{"formula": "the gas-phase protolysis Al(CH3)3 + CH3CH(CH3)OH → Al(CH3CH(CH3)O)(CH3)2 + CH4", "xc": "transition-state theory with Eckart tunneling on ωB97M-V//ωB97X-D3(BJ)", "remark": "this method missed its lab check on rates; overstated, as the saddle lies below the reactants", "log10 P_rxn (per collision, T = 100 °C, high-pressure limit)": -3.0, "log10 P_rxn (per collision, T = 200 °C, high-pressure limit)": -3.6, "log10 P_rxn (per collision, T = 300 °C, high-pressure limit)": -4.0, "log10 P_rxn (per collision, T = 400 °C, high-pressure limit)": -4.2}
{"formula": "isolated neutral O–In diatomic system", "case": "classical trajectories on the repulsive branch of the lowest potential curve found, at the stated c.m. energy", "xc": "scalar-relativistic PBE0", "remark": "not checked against measurements", "cross section for momentum transfer at an energy of 100 eV [Å²]": 2.98, "cross section for momentum transfer at an energy of 300 eV [Å²]": 1.75, "cross section for momentum transfer at an energy of 1000 eV [Å²]": 0.873, "cross section for momentum transfer at an energy of 3000 eV [Å²]": 0.398}
{"formula": "metallic rhodium (Rh)", "sg": "Fm-3m", "case": "densely packed, square-faceted A step on the (111) facet, unreconstructed monolayer-high step modeled by a (223) vicinal slab with 10.8 Å terraces, at the Rh site having 10 neighbors within a radius of 3.20 Å", "xc": "PBEsol", "outward displacement from the bulk position normal to the vicinal surface [angstrom]": 0.04, "mean bond strain with respect to the bulk crystal [%]": -0.1, "centre of gravity of the occupied d states referenced to the Fermi energy [eV]": -2.69}
{"formula": "second transition state in the aqueous cleavage of the Si-O bond of Si(CH3)(OH)2-OSiH3 (a cluster model of a low-k organosilicate) by HF with H3PO4", "case": "3 further explicit waters, etchant at 1 mol/L, its parts already together, associative path; at this point: H transfer", "xc": "ωB97M-V/SMD//B3LYP-D4", "bond order (Wiberg) of the Si–O linkage to the departing fragment": 0.41, "IAO charge on the central Si atom [e]": 1.83, "partial charge on the leaving oxygen from intrinsic atomic orbital analysis [e]": -0.92}